Calculated properties

hybrid DFT (HSE06) gives a neutral vacancy on the S sublattice in ordered MoS$_{0.5}$Se$_{1.5}$ (P3m1) (calculated in a cell of 24 atoms) a calculated largest energy gap near the Fermi level of 0.424 eV and a calculated HOMO-LUMO energy gap ΔE$_{HL}$ of 0.424 eV.
DFT (PBEsol) predicts that an In substitutional on Sn in Ba2 O6 Sn1 Ti1 (Fm$\bar{3}$m) (substituted fraction x = 1/4) has a calculated largest energy gap near the Fermi level of 2.977 eV and a calculated HOMO-LUMO energy gap ΔE$_{HL}$ of 0.000 eV.